First-principles data

With DFT (PBEsol), we obtain for Ni₃Fe₂Mn₅(101) surface [P4/mmm] (11.2 Å thick) a surface energy γ of 2.65 J m⁻².